Compound; Symmetry; Case; Theory; Remark; Result
AgIn5(0 1 0) surface; Cmmm; 6.5 Å slab; r2SCAN; -; mean density of states in a window of roughly ±0.2 eV centred on EF 0.630 states/eV per atom
UPtSn; P-62m; (10-10) surface, 19.0 Å film; PET-OMat-S (machine-learned potential); -; surface energy γ 1.05 J m-2
ordered MgSe0.5Te0.5(11-20) surface; R-3m; 6.0 Å slab; SCAN; doubtful: it includes the strain energy of another functional's geometry; surface energy γ 0.76 J m-2
TiTe4; -; film, in (110) orientation,, thickness: approx. 14 Å; HSE06; -; WF 4.41 eV
ScPd2AgGa2; P-3m1; neutral vacant Pd site, supercell size: 36 atoms, reference: pure elements; r²SCAN+SOC; -; defect formation energy 1.71 eV
CaMg2S3(10-10) surface; P-3m1; 9.8 Å slab; revTPSS; -; E_vac − E_VBM 4.26 eV
Y2Pt3Cu(10-10) surface; P63/mmc; 4.7 Å slab; BEEF-vdW; -; mean density of states in a window of roughly ±0.2 eV centred on EF 0.701 states/eV per atom
HfRhSi; -; (100) film, about 13 Å thick, with Nb for the outermost Hf; LDA; -; magnetization M 0.01 μ_B/atom
BaCaMg; I4mm; neutral Ca vacancy, 27-atom cell; r2SCAN; -; mean density of states in a window of roughly ±0.4 eV centred on EF 1.082 states/eV per atom
ordered In0.6Al0.4As0.2Sb0.8(1 0 0) surface; C2; 9.9 Å slab; LDA; -; electron affinity χ 4.15 eV
CoPtSi; F-43m; (110) surface, 3.9 Å film; r2SCAN; doubtful: it includes the strain energy of another functional's geometry; surface energy γ 1.78 J m-2
Mg2Ga3AlO8; C2/m; neutral O vacancy (next to 1 Al, 2 Ga and 1 Mg), 28-atom cell, from the pure elements; PBEsol; -; defect formation energy 5.10 eV
ordered K0.2Na0.8I; Immm; neutral vacant I site (site 2 of 3), 30-atom supercell; r2SCAN; -; "total magnetic moment per cell 1 Bohr magnetons; max. atomic spin moment ms 0.031 Bohr magnetons"
Pd2Ge(1 0 0) surface; I4/mmm; 13.9 Å slab; HSE06; -; WF 4.67 eV
TiVO4(1 0 0) surface; Pmma; 7.6 Å slab; r2SCAN; -; magnetization M 0.17 μ_B/atom
Cs2PbZn2S4; C2/m; Cl-on-S substitution (3-fold site), 1 in every 12 substituted; HSE06; -; "calculated largest gap near EF 1.796 eV; calculated E_gap (HOMO-LUMO) 0.000 eV"
BaNiAuP(1 0 0) surface; P4/nmm; 3.9 Å slab; HISS; -; calculated smallest direct gap 0.905 eV
In2SSeTe; Cm; -; TASK; -; mean density of states in a window of roughly ±0.2 eV centred on EF 0.225 states/eV per atom
Cu2AlTeSe2; Cmc21; (100) surface, 17.7 Å film; MVS; -; mean density of states in a window of roughly ±0.2 eV centred on EF 0.645 states/eV per atom
Ca2N; R-3m; P-on-N substitution, 1 in every 16 substituted; PBEsol; -; mean density of states in a window of roughly ±0.4 eV centred on EF 0.323 states/eV per atom
ZrTiTe3; P21/m; -; PBEsol; -; formation enthalpy -0.85 eV/atom
MnFe2PdNi2; P4mm; -; PBEsol; without LO-TO splitting; maximum zone-center phonon frequency (no LO-TO splitting) 284 cm^-1
WRh8; -; (110) film, about 11 Å thick ({100} on the underlying cubic axes), with Pt for the outermost Rh; HSE06; -; WF 5.20 eV
Sn2Ge2BSi7; P1; middle pair; HSE06; -; calculated E_gap (HOMO-LUMO) 0.000 eV
LaRh2B2N(1 0 0) surface; I4/mmm; 5.8 Å slab; r2SCAN; -; surface energy γ 2.01 J m-2
Sc3GaCN; P-3m1; Cd-on-Ga substitution, 1 in every 6 substituted; PBEsol; -; mean density of states in a window of roughly ±0.4 eV centred on EF 0.583 states/eV per atom
Ba2Pt6GaGe; R-3m; neutral vacant Ba site, 30-atom supercell; r²SCAN+D3(BJ)-ATM; -; mean density of states in a window of roughly ±0.4 eV centred on EF 0.333 states/eV per atom
BaAu3In3; Pmmn; -; PBEsol; doubtful: the differences between the cells may be largely numerical noise or rounding; "isotropic shear modulus μ (Hill approximation) 23.89 GPa; E_Hill 64.47 GPa"
Au4Ag2Li2Cd; C2/m; -; HSE06; -; "mean density of states in a window of roughly ±0.4 eV centred on EF 0.232 states/eV per atom; mixing enthalpy with respect to C2/m Au4Ag2Li3 and C2/m Au4Ag2Cd3 -10.52 meV per atom"
InSeO3F; P-1; (001) surface, 13.0 Å film; HSE06; -; calculated band gap 4.58 eV
Cd3SnTe4; Pm-3m; -; PBEsol; -; volume per atom 27.8 A^3/atom
TiW7; Im-3m; Mg-on-Ti substitution, 1 in every 4 substituted; r2SCAN; -; mean density of states in a window of roughly ±0.4 eV centred on EF 0.550 states/eV per atom